Calculated properties

Q: What does r2SCAN give for missing O atom with H added, near the boundary of amorphous La2O3 on amorphous SiO2 (0.5 Å into the amorphous La2O3 from interface 1) (remark: one site in one model; the glass itself may hold the carrier; the passivant doesn't stay bonded at the defect; a nearby site is lower; a lower state of another sort isn't counted; includes a wider rearrangement of the stack; an unsure charge correction; the same calculation in HSE06 missed its lab check)?
A: The (+3/+1) charge transition level above the a-La2O3 VBM is 0.91 eV.